Compound & Symmetry & Case & Theory & Remark & ²⁹Si Fermi contact term [MHz] & Axial spin-dipolar term b of the ²⁹Si A-tensor (A∥ = a$_{iso}$ + 2b) [MHz] \\
\hline
3C-SiC & F-43m & Mn on Si's site, 3C polytype, charge 0, spin 3/2, about Cs symmetry, nucleus: Si with 4 C at 1.88 to 1.89 Å, 3.09 Å from the atom with the most spin, mean of 2 alike, the lower in isotropic coupling's size of 2 such & PBEsol on HSE06 geometries & the isotropic part lacks core polarization & -9.39 & -0.76 \\